Calculated properties

1. Ta$_2$HfMgO$_8$ (No. 3), lattice fixed to that of MgTiTa$_2$O$_8$: DFT-PBEsol mean NN distance 1.931 Å, average distance from the Hf site to its 6 nearest neighbors 2.051 Å
2. rock-salt lead selenide (No. 225), +2% (001) biaxial strain, out-of-plane dimension fixed: DFT-r2SCAN mean NN distance 3.085 Å, minimum first-shell distance around Pb 3.085 Å, longest Pb bond length in the first coordination shell 3.147 Å
3. MoWS$_3$Se (No. 156), +2% (0001) biaxial strain, out-of-plane dimension fixed: PBE+D3(BJ) mean NN distance 2.449 Å, minimum first-shell distance around W 2.428 Å, longest W bond length in the first coordination shell 2.428 Å
4. zirconium disulfide, isolated sheet: DFT-PBE mean NN distance 2.574 Å, thickness d from the bottommost to the topmost atom 2.900 Å, lattice parameter a 3.683 Å, average distance from the Zr site to its 6 nearest neighbors 2.574 Å
5. lanthanum tantalate (No. 36), strained +3.6% in shear between [100] and [010]: DFT-PBE mean NN distance 2.036 Å, minimum first-shell distance around La 2.388 Å, longest La bond length in the first coordination shell 3.131 Å
6. CaCu5-type Co$_5$La (No. 191), under uniaxial strain of -1.5% in the [1$\bar{1}$00] direction, other dimensions fixed: DFT-PBEsol mean NN distance 2.479 Å, minimum first-shell distance around Co 2.401 Å, longest Co bond length in the first coordination shell 2.463 Å
7. Mn$_2$La$_2$I (No. 187), strained +3% in shear between [1$\bar{1}$00] and [0001]: DFT-PBEsol mean NN distance 2.782 Å, minimum first-shell distance around I 3.362 Å, longest I bond length in the first coordination shell 3.476 Å
8. MoRe$_2$O$_9$ (No. 65): DFT-PBE (remark: doubtful) mean NN distance 1.896 Å
9. Al$_2$NAs (No. 8), lattice fixed to that of Ga$_2$NAs: DFT-r2SCAN mean NN distance 2.102 Å
10. Hf3Si3N8 (P31c), on the lattice of Ge3Si3N8: DFT-r2SCAN mean NN distance 1.752 Å, average distance from the Hf site to its 4 nearest neighbors 2.000 Å
11. niccolite (nickel arsenide), +2% (10$\bar{1}$0) biaxial strain, out-of-plane dimension fixed: DFT-PBEsol mean NN distance 2.446 Å, minimum first-shell distance around As 2.446 Å, longest As bond length in the first coordination shell 2.452 Å
12. rhombohedral bismuth ferrite, +1.5% (0001) biaxial strain, out-of-plane dimension fixed: DFT-PBE mean NN distance 2.029 Å, minimum first-shell distance around O 1.963 Å, longest O bond length in the first coordination shell 2.544 Å
13. Zn2GaSc3O8 (Cm), on the lattice of Zn2GaAl3O8: DFT-PBE mean NN distance 1.903 Å, mean first-shell distance at the Sc site 2.027 Å
14. beta′-AgCd, lattice fixed to that of MgAg: DFT-PBEsol mean NN distance 2.843 Å, average distance from the Cd site to its 8 nearest neighbors 2.843 Å
15. Hf$_3$SiNb$_2$N$_6$ (No. 164), under uniaxial strain of +1.5% in the [11$\bar{2}$0] direction, other dimensions fixed: DFT-PBEsol mean NN distance 2.135 Å, minimum first-shell distance around Si 2.019 Å, longest Si bond length in the first coordination shell 2.062 Å
16. BiSbSe2Te, sheet, +3% biaxial strain in its plane: DFT-PBE mean NN distance 2.951 Å, thickness d from the bottommost to the topmost atom 7.019 Å, minimum first-shell distance around Bi 2.910 Å, longest Bi bond length in the first coordination shell 3.282 Å